Computed values

initially clean Ir(111) after adsorption of 15.7 Br atoms per nm², surface area of 0.76 nm² per cell | r2SCAN+rVV10 (remark: a rebuilt layer, which a real surface needn't reach; from a provisional projection) | mean Br-Ir ICOHP (added Br bonded to 1 Ir) -3.12 eV | mean Br-Ir bond order ICOBI (added Br bonded to 1 Ir) 0.60